Calculated properties

Compound, Space group, Case, Theory, Remark, Result, expt.
La4Sb3, I-43d, -, DFT (r2SCAN), -, net magnetic moment μ 0.00 μB/atom, -
orthorhombic CaVO3 (120) surface, -, -, r2SCAN+U+rVV10, -, work function 4.36 eV, -
ZrBe8Si7As4P12, "P1, no. 1", -, hybrid DFT (HSE06), -, volume 17.6 A^3/atom, -
cubic perovskite SrMnO3 (211) surface, -, -, DFT (r2SCAN), "on (211), N next to Mn and Sr, H to O", "EFS(NH3 dissociation, adjacent fragments, r²SCAN) -0.97 eV", -
Ba2PbO3 (100) surface, "P21/c, no. 14", -, DFT (r2SCAN), -, γ_surf 0.32 J/m2, -
LaIrIn2, "Cmcm, no. 63", -, DFT (r2SCAN), -, volume 23.4 A^3/atom, -
Cu2ZnSiS4, "Pc, no. 7", -, hybrid DFT (HSE06), -, net magnetic moment μ 0.00 μB/atom, -
SiTe, Cmc21, -, G0W0 with spin-orbit coupling, -, calculated energy band gap 1.13 eV, "SiTe (amorphous): optical gap = 1.24 eV (mobility edge to mobility edge transition, pump-probe reflectivity)"
Gd3BiO3, "C2/m, no. 12", -, DFT (r2SCAN), -, net magnetic moment μ 0.00 μB/atom, -
Ca2Eu2In2N (103) surface, "I41/amd, no. 141", -, DFT (r2SCAN), -, work function 2.82 eV, -
Al2VO5, "Cmcm, no. 63", "double counting: following, kelvin: 600, wavelength: 633", "PBEsol+DMFT at 600 K with a U on the anions, paramagnetic, at long wavelengths", -, DMFT refractive index n in the long-wavelength limit 1.92, -
Ir11Zn6B5 (010) surface, "Pmm2, no. 25", -, DFT (r2SCAN), -, work function 4.13 eV, -